Calculated properties

At the r2SCAN+D4 level, cubic TiIrBi (space group F-43m) shows a conduction-band density of states effective mass of 0.60 m0, a minimum energy separation to the next conduction band for states near the CBM of 0.39 eV, an electron effective mass in the lightest direction of 0.53 m0, an electron effective mass in the heaviest direction of 0.53 m0, an interband spacing to the next-higher band at the electron band edge of 1.11 eV and a hole DOS mass of 2.75 m0.
At the r2SCAN+rVV10 level, trigonal CaPbSb2Br4 (space group P3m1) shows a conduction-band density of states effective mass of 0.40 m0, an electron effective mass in the lightest direction of 0.25 m0, an electron effective mass in the heaviest direction of 2.04 m0, an interband spacing to the next-higher band at the electron band edge of 0.53 eV, a hole DOS mass of 3.60 m0 and a minimum eigenvalue of the hole effective-mass tensor of 3.15 m0.